Computed values

With optB88-vdW//rev-vdW-DF2, we obtain for *HCOOH + *F → *HCOO + *HF on Pt(111) (remark: the same calculation in rev-vdW-DF2 missed its lab check; a lower minimum lies just before the saddle; the top lies below the separated reactants or products) an E_act vs. separately adsorbed reactants of -0.35 eV. Calculations on the reaction H2* + I* → HI* + H* on Sc/Si-terminated ScSi(010) (axes c < a < b) with r2SCAN+rVV10//rev-vdW-DF2 (remark: the same calculation in rev-vdW-DF2 missed its lab check) yield an E_act vs. separately adsorbed reactants of 2.05 eV.